1. Be2SiGeAs4 (I-4), Sb substituting for Si, 1 in 5: DFT-LDA (remark: doubtful: it includes the strain energy of another functional's geometry) substitutional energy 1.64 eV
2. AgRh (P4/mmm): DFT (PBEsol) atomic volume 15.1 Å^3/atom